crystal  space group  system  theory  cell volume per atom [Å3/atom]
CuO3Sn2  Cmm2  -  DFT-LDA  16
SSeSn3Te  I4mm  -  GGA-PBEsol  27
O6SnSr2Ti  P4/mmm  -  optB88-vdW+U  13
Cd2Pt  Fm-3m  -  rSCAN  22
Ge6NbTa2  C222  +3% biaxial strain in the (010) plane  PET-OMat-S (machine-learned potential)  17
F2H2LiSc  R3m  -  PBE+D3(BJ)  10
GaIn5N6  P3m1  +0.5% uniaxial strain along [0001]  GFN1-xTB (tight binding)  17
Ca2O6PtV  C2/m  -  GGA-PBEsol  11